Calculations on Na2NiIrO4 in P2/m with r2SCAN+U yield a maximum sphere-projected spin moment of 1.64 Bohr magnetons.
With r²SCAN, we obtain for MnPt2Zn8 in Immm a maximum sphere-projected spin moment of 3.64 Bohr magnetons.
With r²SCAN, we obtain for Mn3FeN3 in P63/mmc a maximum sphere-projected spin moment of 3.16 Bohr magnetons.
Calculations on MnPd6Au5 in Cmmm with r²SCAN yield a maximum sphere-projected spin moment of 4.25 Bohr magnetons.
With r²SCAN, we obtain for AgSO4·H2O in P-1, no. 2 a maximum sphere-projected spin moment of 0.50 Bohr magnetons.
With r²SCAN, we obtain for Cr2Ni6Ir in Fmmm a maximum sphere-projected spin moment of 2.46 Bohr magnetons.
With r²SCAN, we obtain for Mn2Ga2Ge in C2/m a maximum sphere-projected spin moment of 3.06 Bohr magnetons.
Calculations on CrPd3Au4 in Immm with r²SCAN yield a maximum sphere-projected spin moment of 3.59 Bohr magnetons.
Calculations on Ti3AuGa2 in P4/mmm, no. 123 with r²SCAN yield a maximum sphere-projected spin moment of 0.52 Bohr magnetons.
With r²SCAN, we obtain for V3Mn2Ga2 in R-3m, no. 166 a maximum sphere-projected spin moment of 2.88 Bohr magnetons.
Calculations on GdRu4B4 in I41/acd, no. 142 with r²SCAN yield a maximum sphere-projected spin moment of 7.01 Bohr magnetons, a splitting between spin-up and spin-down bands averaged over the top 1 eV of filled states of 0.014 eV, an avg. spin splitting (CBM to CBM + 1 eV) of 0.023 eV, a maximum spin polarisation of the current of 6 % and an energy by which the best altermagnetic configuration is favored over the best non-altermagnetic one of 1.4 meV per magnetic atom.
Calculations on Mn3RuIr12 in P4/mmm, no. 123 with r²SCAN yield a maximum sphere-projected spin moment of 3.46 Bohr magnetons.
With r2SCAN+U, we obtain for h-iron(II,III) oxide in Cmcm, no. 63 a maximum sphere-projected spin moment of 3.89 Bohr magnetons and an energy by which the best altermagnetic configuration is favored over the best non-altermagnetic one of -57 meV per magnetic atom. In the lab, Fe3O4 (Fd-3m) shows an ordered moment of 4 μB (powder, for Fe, 298 K, A (tetrahedral) site, room temperature uncertain).
Calculations on NpHf2Se6 in C2/m, no. 12 with r2SCAN+rVV10 yield a maximum sphere-projected spin moment of 3.04 Bohr magnetons.
Calculations on CaFeSiO5 in C2/c, no. 15 with r2SCAN+U yield a maximum sphere-projected spin moment of 3.34 Bohr magnetons and an energy by which the best altermagnetic configuration is favored over the best non-altermagnetic one of -17 meV per magnetic atom.
With r²SCAN, we obtain for CuCrZrS4 in P2/m, no. 10 a maximum sphere-projected spin moment of 2.76 Bohr magnetons.
With r2SCAN+rVV10, we obtain for GaTiSe3 in Pnma, no. 62 a maximum sphere-projected spin moment of 0.71 Bohr magnetons, a splitting between spin-up and spin-down bands averaged over the top 1 eV of filled states of 0.012 eV, an avg. spin splitting (CBM to CBM + 1 eV) of 0.011 eV and an energy by which the best altermagnetic configuration is favored over the best non-altermagnetic one of 7.3 meV per magnetic atom.
With r²SCAN, we obtain for LaY2Co in Cmcm, no. 63 a maximum sphere-projected spin moment of 0.24 Bohr magnetons.
With r2SCAN+U, we obtain for Ba2LaWO6 in C2/m, no. 12 a maximum sphere-projected spin moment of 0.42 Bohr magnetons.
With r2SCAN+U, we obtain for La2NiSnO6 in P21/c, no. 14 a maximum sphere-projected spin moment of 1.71 Bohr magnetons and an energy by which the best altermagnetic configuration is favored over the best non-altermagnetic one of -0.4 meV per magnetic atom.
Calculations on LiSr3IrO6 in C2/c, no. 15 with r²SCAN yield a maximum sphere-projected spin moment of 0.80 Bohr magnetons and an energy by which the best altermagnetic configuration is favored over the best non-altermagnetic one of -5.0 meV per magnetic atom.
With r2SCAN+U+rVV10, we obtain for Cr3O8 in C2/m a maximum sphere-projected spin moment of 1.63 Bohr magnetons.
Calculations on MgIrO4 in Pnc2, no. 30 with r²SCAN yield a maximum sphere-projected spin moment of 0.76 Bohr magnetons and an energy by which the best altermagnetic configuration is favored over the best non-altermagnetic one of -33 meV per magnetic atom.
Calculations on MoCr5Ir6 in Immm, no. 71 with r²SCAN yield a maximum sphere-projected spin moment of 2.74 Bohr magnetons.